1. tetragonal La<sub>2</sub>RhPd (space group #123): PET-OMat-S (machine-learned potential) lowest optical phonon frequency at Γ (imaginary shown as negative) 38.88 cm⁻¹
2. tetragonal Pd<sub>2</sub>Ag<sub>2</sub>Zn (space group #139): GGA-PBEsol lowest optical phonon frequency at Γ (imaginary shown as negative) 90.72 cm⁻¹
3. tetragonal YV<sub>2</sub>Sn<sub>2</sub> (space group #139), at the lattice parameters of YV<sub>2</sub>Ge<sub>2</sub>: SevenNet-0 (machine-learned potential) lowest optical phonon frequency at Γ (imaginary shown as negative) -80.07 cm⁻¹
4. tetragonal Cd<sub>4</sub>HgSeTe<sub>4</sub> (space group #119): r²SCAN lowest optical phonon frequency at Γ (imaginary shown as negative) 21.10 cm⁻¹
5. tetragonal LiCd<sub>2</sub>GaS<sub>4</sub> (space group #121), at the lattice parameters of LiZn<sub>2</sub>GaS<sub>4</sub>: r²SCAN+D4 lowest optical phonon frequency at Γ (imaginary shown as negative) 53.60 cm⁻¹, average high-frequency dielectric constant 5.132, mean long-wavelength refractive index 2.265, birefringence Δn (n<sub>e</sub> − n<sub>o</sub>) 0.034
6. rhombohedral CoPdGe<sub>4</sub> (space group #166), (0001)-plane biaxial strain: -3%: PET-OMat-S (machine-learned potential) lowest optical phonon frequency at Γ (imaginary shown as negative) 72.45 cm⁻¹
7. tetragonal SrPtPb<sub>3</sub> (space group #107), external pressure of 5 GPa: HSE lowest optical phonon frequency at Γ (imaginary shown as negative) 33.15 cm⁻¹
8. monoclinic VNi (space group #11), -1.6% axial strain in the [010] direction: HSE12s lowest optical phonon frequency at Γ (imaginary shown as negative) 119.2 cm⁻¹
9. Ti2MoCu (space group Fm-3m): PET-OMat-S (machine-learned potential) lowest optical phonon frequency at Γ (imaginary shown as negative) 179.4 cm⁻¹
10. VCrIr3Mn3 (space group P-6m2), -1% uniaxial strain along [11-20]: SevenNet-l3i5 (machine-learned potential) lowest optical phonon frequency at Γ (imaginary shown as negative) -29.37 cm⁻¹
11. trigonal B<sub>2</sub>Al<sub>4</sub>P<sub>5</sub>As (space group #156), (0001)-plane biaxial strain: +1.5%: GGA-PBEsol lowest optical phonon frequency at Γ (imaginary shown as negative) 56.92 cm⁻¹
12. Ni3C (space group R-3c), +2% uniaxial strain along [11-20]: r²SCAN lowest optical phonon frequency at Γ (imaginary shown as negative) 128.4 cm⁻¹
13. tetragonal TaP (space group #109): SevenNet-l3i5 (machine-learned potential) lowest optical phonon frequency at Γ (imaginary shown as negative) 112.3 cm⁻¹
14. rhombohedral NaLi<sub>4</sub>NBr<sub>2</sub> (space group #166): PBEsol+D3(BJ) lowest optical phonon frequency at Γ (imaginary shown as negative) 76.18 cm⁻¹
15. TiGeO4 (space group Cmmm), at 5 GPa: GGA-PBEsol lowest optical phonon frequency at Γ (imaginary shown as negative) 128.0 cm⁻¹
16. tetragonal Rb<sub>2</sub>BeCdAs<sub>2</sub> (space group #115): PET-MAD-S 1.6 (machine-learned potential) lowest optical phonon frequency at Γ (imaginary shown as negative) -81.77 cm⁻¹
17. rhombohedral Hg<sub>5</sub>S<sub>2</sub>Te<sub>3</sub> (space group #160): PET-OMat-S (machine-learned potential) lowest optical phonon frequency at Γ (imaginary shown as negative) 13.73 cm⁻¹
18. tetragonal Ta<sub>4</sub>NiCo (space group #97): HSE lowest optical phonon frequency at Γ (imaginary shown as negative) -36.38 cm⁻¹
19. Ni3PdIn8 (space group Pm-3m): HSE lowest optical phonon frequency at Γ (imaginary shown as negative) 73.74 cm⁻¹
20. orthorhombic Al<sub>3</sub>PAsSb (space group #21): r²SCAN lowest optical phonon frequency at Γ (imaginary shown as negative) 80.25 cm⁻¹, average κ<sub>L</sub> at 300 K 33.44 W/(m K), average lattice thermal conductivity of the isotopically pure crystal at 300 K 33.92 W/(m K)
21. monoclinic Cs<sub>2</sub>Ga<sub>2</sub>As<sub>2</sub>O (space group #12), shear strain of +6.75% between the [100] and [010] directions: PBE0 lowest optical phonon frequency at Γ (imaginary shown as negative) 45.75 cm⁻¹
22. trigonal AlB<sub>2</sub>P<sub>3</sub> (space group #156): r²SCAN lowest optical phonon frequency at Γ (imaginary shown as negative) 123.2 cm⁻¹, average κ<sub>L</sub> at 300 K 84.10 W/(m K), lattice thermal conductivity κ<sub>⊥</sub> (normal to c) at 300 K 95.58 W/(m K), κ<sub>L</sub>,c(300 K) 61.13 W/(m K), average lattice thermal conductivity of the isotopically pure crystal at 300 K 86.50 W/(m K)
23. Ca2AuCuP2 (space group P-6m2), +0.5% biaxial strain in the (10-10) plane: SevenNet-0 (machine-learned potential) lowest optical phonon frequency at Γ (imaginary shown as negative) 31.53 cm⁻¹
24. hexagonal TiN (space group #187): r²SCAN lowest optical phonon frequency at Γ (imaginary shown as negative) 477.3 cm⁻¹